r²SCAN predicts that B on Ga's site next to Li on Ga's site in wurtzite GaN (P63mc) (charge -2, atom: B with 4 N at 1.55 to 1.71 Å, part of the defect) has a B Bader charge q (ground state) of 2.17 e.